First-principles data

compound; symmetry; system; method; remark; result; expt.
Ir2AlGa; Fm-3m, cubic; -; r2SCAN; -; "electron-phonon coupling constant λ 0.168; electrons' mean free path at 300 K 43.07 nm"; -
CaAg2SiTe4; I-42m; -; PBEsol; -; volume 31.8 Å³/atom; -
Y3GaN; Pm-3m, cubic; +1.6% [001] uniaxial strain; r2SCAN; -; "density 5.419 g/cm³; mean distance to the nearest neighbour 2.567 Å; shortest distance from Ga to its first shell of neighbours 3.340 Å; longest distance from Ga to its first shell of neighbours 3.372 Å; mean transverse strain -0.262 %"; -
Mg4N2BrI; R-3m, rhombohedral; -; B3LYP+SOC; -; calculated band gap 1.20 eV; -
RuRh2Pt; I-4m2; +1.5% uniaxial strain along [001]; PBEsol; -; calculated band gap 0.00 eV; -
InB3P2Sb2; P-4m2, tetragonal; -; PBEsol; -; energy of formation 0.22 eV/atom; -
ZrMnCoGe; F-43m, cubic; (001) in-plane biaxial strain of -1.5%; PBEsol; without LO-TO splitting; top optical phonon 259 cm-1; -
MoRh2Zn; P4/mmm; -; HISS; -; bulk modulus 248 GPa; -
cinnabar (mercury sulfide); -; (10-10) in-plane biaxial strain of -4.5%; rev-vdW-DF2; -; "energy relative to the unstrained cell 15.11 meV/atom; mean in-plane stress, positive in tension -2.357 GPa"; -
CaYCuSi; F-43m, cubic; -; PET-OMat-S (machine-learned potential); -; bulk modulus 58 GPa; -
BaO (barium oxide); P42/mnm, tetragonal; -; HSE06; -; calculated band gap 2.88 eV; BaO (rocksalt, Fm-3m): band gap = 4.0 eV
TiWRu6; P4/mmm, tetragonal; -; PBEsol; -; calculated band gap 0.00 eV; -
NaMg2AlS4; I-42m, tetragonal; (100) in-plane biaxial strain of -1.2%; HSE06; -; calculated band gap 4.51 eV; -
Hg3SbI3; Pm, monoclinic; -; DSH; -; calculated band gap 1.22 eV; -
CaLaRhPd; C2; -; r²SCAN+SOC; -; density of states within about 0.4 eV of the Fermi level 0.352 states/eV per atom; -
zinc-blende magnesium selenide; -; -; PBEsol; -; volume 26.2 Å³/atom; -